Computed values

Calculations on electron-impact cracking of HfH2Cl gas to HfH2⁺ + Cl + 2e⁻ with B2GP-PLYP-D3(BJ)//ωB97X-D3(BJ) (remark: not checked against measurements) yield a thermodynamic energy threshold E_thr at 0 K of 12.48 eV.
Calculations on the gas-phase dissociative ionization e⁻ + Zn(OSiMe3)2 → Zn(OSiMe3) + OSiMe3⁺ (rearranged) + 2 e⁻ with B2GP-PLYP-D3(BJ)//ωB97X-D3(BJ) (remark: not checked against measurements) yield a thermodynamic energy threshold E_thr at 0 K of 10.41 eV.